DFT results

Compound; Space group; System; Theory; Remark; Result
breaking of the Si-N bond by HF₂⁻(aq) in SiN_x modeled as the cluster Si(OH)F₂-NHSiH₃; -; extra explicit waters: 3, etchant: 1 M, mechanism: associative; PBE0-D3(BJ)/SMD//B3LYP-D4; this method missed its lab check; "G(reactant complex) − G(separated reactants) at 25 °C 7.8 kJ/mol; first transition-state free energy referenced to the reactants at infinite separation (silicon–fluorine bond formation, 25 °C) 26.4 kJ/mol; relative free energy ΔG of the adduct IM1 at 25 °C (separated reactants taken as zero) 0.3 kJ/mol; G_rel of the 2nd TS (H transfer, 25 °C, reference: reactants at infinite separation) 6.6 kJ/mol; G(INT2, adduct) − G(separated reactants) at 25 °C -5.9 kJ/mol; G_rel of the product complex (25 °C, reference: infinitely separated reactants) -41.5 kJ/mol"
methylated amorphous SiO₂ as a model for SiOCH, with 2.8 Si–CH₃ nm⁻² and 1.4 OH nm⁻²; -; reaction OH* + toluidine → C7H8N* + H2O (toluidine = p-toluidine), at a gas pressure of 10 Pa, in a 1.45 nm² simulation cell; transition-state theory on HSE06-D3(BJ)//r2SCAN+rVV10; "r2SCAN+rVV10 missed its lab check on sticking probabilities; one patch of a glass that a learned potential made; the slab may have a lower form"; "Arrhenius activation energy at 250 °C, relative to the adsorbed state 1.90 eV; log10 of the rate constant from the adsorbed state in s⁻¹ at 250 °C -6.3; base-10 logarithm of the reverse rate coefficient in s⁻¹ at 250 °C 0.3; log10 of the reaction probability per impingement at T = 250 °C -14.6"
4H-silicon carbide; -; Au on the Si site, Wyckoff 2b site, 4-fold coordinated by C, mean neighbour distance 1.89 Å; r2SCAN with HSE06 band edges; such peaks were too low in GaN; emission peak energy for radiative hole capture in charge state -1 1.52 eV
clean (2 × 1) Si(001) surface; -; band of the antisymmetric deformation of CH3 bonded to Si (2 modes per cell) at the reacting site after the step SiH3CH3(g) → SiH2CH3* + H* (at the two atoms of one dimer (bare Si and bare Si)), 2.4 nm² per periodic cell; r2SCAN+rVV10; "not checked against measurements; this method's intensities are noisy on Si and Ge, and weak ones by twofold or more; the product may have lower forms"; IR band intensity per simulation cell (electric field along the surface normal) 3.5 km/mol
bare Mo(110) slab; -; "C atom (bonded to H and 2 C, and to Mo of the surface; C-C 1.43 to 1.45 Å, C-surface Mo 2.53 Å) of intact adsorbed pyridine, 0.89 nm⁻² coverage"; RPBE ΔSCF on r2SCAN+rVV10 geometries; its lab check passed, but had no case like this; C 1s BE (vs. EF, one-point calibration to experiment) 284.55 eV
[Hf(HO₂)(OH)(H₂O)₅]2+ in water; -; "distorted dodecahedral, singlet, ligand bound by 1 O and 1 OH, protonated at coordinated O; ligand, in any protonation state: peroxide"; B3LYP-D4/C-PCM with no outer waters; -; maximum harmonic frequency ω_max 3848 1/cm
gaseous MgI⁻; -; singlet, anion of: magnesium monoiodide; ωB97X-D3(BJ); -; d(Mg–I) 2.782 Å
baddeleyite-type (P21/c) Hf₀.₅Zr₀.₅O₂ with Sn substituting 6.25% of the cations and uncompensated vacancies on 1.56% of the O sites; -; zero pressure, one Hf₁₅Zr₁₅Sn₂O₆₃ SQS; HSE06 on r2SCAN+rVV10 geometries; not checked against measurements; theoretical VBM–CBM gap (counting any defect levels) 3.6 eV
B2 ScRu; Pm-3m; -; PBEsol; not checked against measurements; "SF, summed over both spins 49.8 Å⁻²; average Fermi velocity 7.17 ×10⁵ m/s; DOS at EF 0.913 states/(eV atom)"
Mo5Si3; I4/mcm; (101) surface, outer planes as cut: Si/Mo/MoSi/Mo at depths of 0.0/0.3/0.4/0.5 Å, axes: 9.7 × 9.7 × 4.9 Å; r2SCAN+rVV10//rev-vdW-DF2; not checked against measurements; surface formation energy (at mid-range chemical potentials) 2.8 J/m2
SiI₄ bound to the silicon-terminated (101̄1) face of hexagonal-phase MoSi₂; -; -; rev-vdW-DF2; this method missed its lab check on binding energies; "ΔG_ads (harmonic approximation, 200 °C, 10 Pa) 0.59 eV; ΔG_ads (harmonic approximation, 300 °C, 10 Pa) 0.85 eV; ΔG_ads (harmonic approximation, 400 °C, 10 Pa) 1.11 eV"
a 5-atom Ru cluster on bare monoclinic HfO2(-111); -; lowest form found, unreacted with the surface; rev-vdW-DF2; "the same calculation in r2SCAN+rVV10 missed its lab check; rests on an intact structure that is metastable against reacting with the surface"; "−E_form per atom of the adsorbed cluster, relative to isolated adatoms (positive = stable) 1.76 eV; detachment energy of one atom to an isolated adatom 2.90 eV"
rock-salt MgO; -; (111) film at 0% biaxial strain, space group Fm-3m, pseudocubic axes a ≤ b ≤ c; PBEsol; not checked against measurements; "a 4.211 Å; b lattice parameter 4.211 Å; c 4.211 Å; Vf.u. 18.66 Å3"
Ge–Si bond cleavage in Ge(SiH₃)(OH)₂-SiH₃ (SiGe cluster model) by HF with HCl in aqueous solution; -; 3 additional explicit water molecules, 1 M preassociated etchant, associative pathway; PBE0-D3(BJ)/SMD//B3LYP-D4; "this method missed its lab check; ωB97M-V's barriers for Ge and SiGe are far above those from measured etch rates"; "Gibbs free energy of activation ΔG‡ at 25 °C for the greatest climb from the reactants or any previously reached minimum 150.2 kJ/mol; lg(k/s⁻¹) per bond from Eyring theory at 25 °C and c(preassociated etchant) = 1 mol/L -13.5"
YAG (yttrium aluminum garnet); Ia3̄d; Mo at an interstitial site; G₀W₀@r2SCAN + r2SCAN relaxation energies; "a lower state may be missing; less sure for a partly filled d or f shell; an unsure finite-size correction; the carriers may be the host's own; a charge may not be stable; the host's gap may be too narrow; not converged with the cell's size; not checked against measurements"; transition level (6+/5+) above Ev 0.88 eV
amorphous Ga-Zn-O with Ga:Zn = 1:2; -; "Ga atom (neighbours O at 1.85, 1.86 and 1.87 Å; nearest metal Zn at 2.56 Å; 2.63 Å from the defect) with the most spin in its sphere at an O vacancy holding one H (charge 0; as H on metal; the missing O was bonded to 1 Ga and 2 Zn; nearest metals Zn at 1.4 Å, Zn at 2.0 Å, Ga at 2.6 Å, Ga at 3.2 Å and Zn at 3.5 Å)"; LAK on r2SCAN geometries; "a learned potential made the glass; this form is never the stable one in HSE06"; "s contribution to the local spin moment in the PAW sphere 0.075 electrons; p-projected spin density integrated over the atomic PAW sphere 0.094 electrons; l = 2 spin population in the atom's PAW augmentation sphere 0.015 electrons"